Fe7Ga5Al19 (space group R3), temperature: 300
functional: r2SCAN meta-GGA
LTC in the direction of easiest heat flow at 300 K from the phonon Boltzmann equation at the r2SCAN level: 1.20 W m-1 K-1
κL (avg., isotopically pure, 300 K, r2SCAN-BTE): 1.20 W m-1 K-1
τ_4ph⁻¹/τ_tot⁻¹ for heat-carrying modes (r2SCAN-BTE, T = 300 K): 17.5 %
Λ50 at 300 K (phonon BTE, r2SCAN): 1.3 nm
lattice thermal conductivity along the a axis at 300 K from the Boltzmann transport equation with r2SCAN: 1.20 W m-1 K-1
lattice contribution to the thermal conductivity along b at 300 K (Boltzmann transport, r2SCAN meta-GGA): 1.20 W m-1 K-1

Cs2TlCdGaTe4 (space group P2_12_12_1), temperature: 300
functional: r2SCAN meta-GGA
LTC in the direction of easiest heat flow at 300 K from the phonon Boltzmann equation at the r2SCAN level: 0.25 W m-1 K-1
κL (avg., isotopically pure, 300 K, r2SCAN-BTE): 0.19 W m-1 K-1
τ_4ph⁻¹/τ_tot⁻¹ for heat-carrying modes (r2SCAN-BTE, T = 300 K): 14.1 %
Λ50 at 300 K (phonon BTE, r2SCAN): 11.9 nm
lattice thermal conductivity along the a axis at 300 K from the Boltzmann transport equation with r2SCAN: 0.16 W m-1 K-1
lattice contribution to the thermal conductivity along b at 300 K (Boltzmann transport, r2SCAN meta-GGA): 0.25 W m-1 K-1

TmHO (space group Pnma), temperature: 300
functional: r2SCAN meta-GGA
LTC in the direction of easiest heat flow at 300 K from the phonon Boltzmann equation at the r2SCAN level: 17.45 W m-1 K-1
κL (avg., isotopically pure, 300 K, r2SCAN-BTE): 16.42 W m-1 K-1
τ_4ph⁻¹/τ_tot⁻¹ for heat-carrying modes (r2SCAN-BTE, T = 300 K): 5.3 %
Λ50 at 300 K (phonon BTE, r2SCAN): 68.5 nm
lattice thermal conductivity along the a axis at 300 K from the Boltzmann transport equation with r2SCAN: 17.07 W m-1 K-1
lattice contribution to the thermal conductivity along b at 300 K (Boltzmann transport, r2SCAN meta-GGA): 17.45 W m-1 K-1

GaAl3As4 (space group P3m1)
functional: r2SCAN meta-GGA
LTC in the direction of easiest heat flow at 300 K from the phonon Boltzmann equation at the r2SCAN level: 53.19 W m-1 K-1

MgGeF6 (space group R-3), temperature: 300
functional: r2SCAN meta-GGA
LTC in the direction of easiest heat flow at 300 K from the phonon Boltzmann equation at the r2SCAN level: 9.52 W m-1 K-1
κL (avg., isotopically pure, 300 K, r2SCAN-BTE): 7.92 W m-1 K-1
τ_4ph⁻¹/τ_tot⁻¹ for heat-carrying modes (r2SCAN-BTE, T = 300 K): 13.0 %
Λ50 at 300 K (phonon BTE, r2SCAN): 27.7 nm
lattice thermal conductivity along the a axis at 300 K from the Boltzmann transport equation with r2SCAN: 7.04 W m-1 K-1
lattice contribution to the thermal conductivity along b at 300 K (Boltzmann transport, r2SCAN meta-GGA): 7.04 W m-1 K-1

Mg2SeS (space group R-3m)
functional: r2SCAN meta-GGA
LTC in the direction of easiest heat flow at 300 K from the phonon Boltzmann equation at the r2SCAN level: 5.40 W m-1 K-1

Al3CrO6 (space group R3), temperature: 300, grain: 20
functional: r2SCAN meta-GGA
remark: without scattering by spins
LTC in the direction of easiest heat flow at 300 K from the phonon Boltzmann equation at the r2SCAN level: 29.45 W m-1 K-1
κL (avg., isotopically pure, 300 K, r2SCAN-BTE): 28.53 W m-1 K-1
lattice thermal conductivity along the a axis at 300 K from the Boltzmann transport equation with r2SCAN: 27.92 W m-1 K-1
lattice contribution to the thermal conductivity along b at 300 K (Boltzmann transport, r2SCAN meta-GGA): 27.92 W m-1 K-1
c-axis phonon thermal conductivity κph at T = 300 K (Boltzmann transport equation, r²SCAN meta-GGA): 29.45 W m-1 K-1

ZrCoAs (space group F-43m), temperature: 300
functional: r2SCAN meta-GGA
LTC in the direction of easiest heat flow at 300 K from the phonon Boltzmann equation at the r2SCAN level: 23.39 W m-1 K-1
κL (avg., isotopically pure, 300 K, r2SCAN-BTE): 24.31 W m-1 K-1
τ_4ph⁻¹/τ_tot⁻¹ for heat-carrying modes (r2SCAN-BTE, T = 300 K): 8.0 %
Λ50 at 300 K (phonon BTE, r2SCAN): 39.8 nm
lattice thermal conductivity along the a axis at 300 K from the Boltzmann transport equation with r2SCAN: 23.39 W m-1 K-1
lattice contribution to the thermal conductivity along b at 300 K (Boltzmann transport, r2SCAN meta-GGA): 23.39 W m-1 K-1

Cu3Mg2SbO6 (space group R-3c)
functional: r2SCAN meta-GGA
LTC in the direction of easiest heat flow at 300 K from the phonon Boltzmann equation at the r2SCAN level: 17.67 W m-1 K-1
increase in κL from natural abundance to isotopically pure at 300 K in r2SCAN: 2.1 %

NaSrLaZn3O6 (space group Pna21)
functional: r2SCAN meta-GGA
LTC in the direction of easiest heat flow at 300 K from the phonon Boltzmann equation at the r2SCAN level: 2.52 W m-1 K-1

cristobalite-type BAsO4, temperature: 300, grain: 20
functional: r2SCAN meta-GGA
LTC in the direction of easiest heat flow at 300 K from the phonon Boltzmann equation at the r2SCAN level: 44.90 W m-1 K-1
κL (avg., isotopically pure, 300 K, r2SCAN-BTE): 42.38 W m-1 K-1
τ_4ph⁻¹/τ_tot⁻¹ for heat-carrying modes (r2SCAN-BTE, T = 300 K): 11.0 %
Λ50 at 300 K (phonon BTE, r2SCAN): 81.2 nm
lattice thermal conductivity along the a axis at 300 K from the Boltzmann transport equation with r2SCAN: 44.90 W m-1 K-1
lattice contribution to the thermal conductivity along b at 300 K (Boltzmann transport, r2SCAN meta-GGA): 44.90 W m-1 K-1

Bi2ZnO6 (space group P42/mnm), temperature: 300, grain: 50
functional: r2SCAN meta-GGA
remark: without scattering by electrons
LTC in the direction of easiest heat flow at 300 K from the phonon Boltzmann equation at the r2SCAN level: 7.94 W m-1 K-1
κL (avg., isotopically pure, 300 K, r2SCAN-BTE): 7.89 W m-1 K-1
lattice thermal conductivity along the a axis at 300 K from the Boltzmann transport equation with r2SCAN: 7.94 W m-1 K-1
lattice contribution to the thermal conductivity along b at 300 K (Boltzmann transport, r2SCAN meta-GGA): 7.94 W m-1 K-1
c-axis phonon thermal conductivity κph at T = 300 K (Boltzmann transport equation, r²SCAN meta-GGA): 7.67 W m-1 K-1